Calculations on the (100) surface of BaZn2AlSn (I4mm) (11.5 Å film) with hybrid DFT (HSE06) yield a computed E_gap of 0.00 eV.

With DFT (PBEsol), we obtain for the (110) surface of VMnAl2 (F-43m) (16.6 Å film) a computed E_gap of 0.00 eV.

Calculations on Ba4Si3Ge9 (Cm) with hybrid DFT (HSE06) yield a computed E_gap of 0.00 eV.

With r2SCAN+rVV10, we obtain for a Ta3WMn2(110) slab (#123) (8.7 Å slab) a computed E_gap of 0.00 eV.

Calculations on a SrZn2(10-10) slab (#194) (5.0 Å slab) with DFT (r2SCAN) yield a computed E_gap of 0.00 eV.

Calculations on Sr2GaTe4 (#11) with hybrid DFT (HSE06) yield a computed E_gap of 0.00 eV.

With HISS, we obtain for a (110) thin film of Ni4Zn (thickness ≈ 12 Å, indexed as {210} in the underlying cubic cell) a computed E_gap of 0.00 eV.

Calculations on a (100) thin film of Zr2PtSi2Ge (~8 Å thick, indexed on the ordered crystal's axes, outermost Ge replaced by Ta) with hybrid DFT (HSE06) yield a computed E_gap of 0.00 eV.